* Cu2NiSn (P4/mmm), -3% uniaxial strain along [110]: CHGNet 0.3.0 (machine-learned potential) E_strain 5.583 meV/atom, σ (uniaxial, tension positive) -4.749 GPa
* monoclinic Cu4ScInAl2S4Se4 (C2), ε_biax = +2% in the (100) plane, all other strains zero: r2SCAN meta-GGA E_strain 7.963 meV/atom, mean in-plane stress σ∥ (positive = tensile) 3.037 GPa
* monoclinic Y6Si2PTe3 (C2/m), under biaxial strain of +1% in the (001) plane: PET-OMat-S (machine-learned potential) E_strain 1.861 meV/atom, mean in-plane stress σ∥ (positive = tensile) 1.100 GPa
* tetragonal Ba3CaAg4Se2Te2F4 (I4mm), under biaxial strain of +1.6% in the (001) plane: DFT (PBEsol) E_strain 1.887 meV/atom, mean in-plane stress σ∥ (positive = tensile) 0.832 GPa
* SnGe2SiO8 (Cmmm), -0.8% uniaxial strain along [010]: MACE-MPA-0 (machine-learned potential) E_strain 0.816 meV/atom, σ (uniaxial, tension positive) -3.276 GPa
* beta-MoNi4, under biaxial strain of -2% in the (110) plane: PET-OMAD-S (machine-learned potential) E_strain 9.998 meV/atom, mean in-plane stress σ∥ (positive = tensile) -7.347 GPa
* anatase TiO2, under biaxial strain of -2% in the (001) plane: r2SCAN meta-GGA E_strain 9.118 meV/atom, mean in-plane stress σ∥ (positive = tensile) -6.175 GPa
* monoclinic Ge5Si4C3 (Pm), +3.6% [001]/[010] shear strain: SevenNet-0 (machine-learned potential) E_strain 1.949 meV/atom, τ 1.021 GPa
* tetragonal Sr2AlNbO6 (P4/mmm), uniaxial strain ∥ [001]: +1%: DFT (PBEsol) E_strain 0.843 meV/atom, σ (uniaxial, tension positive) 2.328 GPa
* rhombohedral AgGaS2 (R-3m), +0.75% [11-20]/[1-100] shear strain: DFT (PBEsol) E_strain 0.039 meV/atom, τ 0.243 GPa
* trigonal Ga3AlN4 (P3m1), uniaxial strain ∥ [0001]: +1.6%: PET-MAD-S 1.6 (machine-learned potential) E_strain 3.138 meV/atom, σ (uniaxial, tension positive) 5.570 GPa
* triclinic PdO2F2 (P-1), under biaxial strain of +0.8% in the (100) plane: rev-vdW-DF2 E_strain 0.299 meV/atom, mean in-plane stress σ∥ (positive = tensile) 0.757 GPa
* stannite Cu2CdSnS4, +1% strain along [110], no Poisson relaxation: AM05 E_strain 0.771 meV/atom, σ (uniaxial, tension positive) 1.145 GPa
* Ge4SeTe3 (Cm), +1.8% shear strain between [010] and [001]: r2SCAN meta-GGA E_strain 1.256 meV/atom, τ 0.874 GPa
* monoclinic Cu4HfZrSe6 (Pm), uniaxial strain ∥ [010]: -0.8%: rev-vdW-DF2 E_strain 0.488 meV/atom, σ (uniaxial, tension positive) -0.850 GPa
* trigonal Mn2Rh3Sb (P-3m1), under biaxial strain of -3% in the (0001) plane: DFT (PBEsol) (remark: doubtful) E_strain 30.69 meV/atom